DFT results

Hf5Cr (space group P4/mmm, no. 123)
functional: PBEsol
enthalpy of formation: 0.1 eV per atom

Sc2TiMnAu8 (space group I4/mmm, no. 139)
functional: r2SCAN
enthalpy of formation: -0.6 eV per atom

ZrVSb (space group I4/mmm, no. 139)
functional: AM05
remark: doubtful: it includes the strain energy of another functional's geometry
enthalpy of formation: -0.5 eV per atom

ordered Sn0.6Ge0.4 (space group Imm2, no. 44)
functional: PET-OMat-S (machine-learned potential)
enthalpy of formation: 0.1 eV per atom

ordered Sn0.5Ge0.25Si0.25O2 (space group C2/m, no. 12)
functional: r2SCAN
enthalpy of formation: -2.0 eV per atom

Hf6NiGa2 (space group P-62m, no. 189)
functional: BEEF-vdW
enthalpy of formation: -0.4 eV per atom

Ta2CrCu (space group Fm-3m)
functional: r2SCAN
enthalpy of formation: 0.2 eV per atom

La3FeGe (space group P4mm, no. 99)
functional: r2SCAN+rVV10
enthalpy of formation: -0.2 eV per atom

Cd5Hg3Se4Te4 (space group R3m)
functional: r2SCAN
enthalpy of formation: -0.5 eV per atom

VAu3 (space group P4/mmm, no. 123)
functional: PBEsol
remark: not the ground state; doubtful
enthalpy of formation: 0.0 eV per atom

BeCu2SiTe4 (space group I-42m, no. 121)
functional: HSE06
enthalpy of formation: -0.3 eV per atom

ZrZnCu4 (space group F-43m, no. 216)
functional: PBEsol
enthalpy of formation: -0.2 eV per atom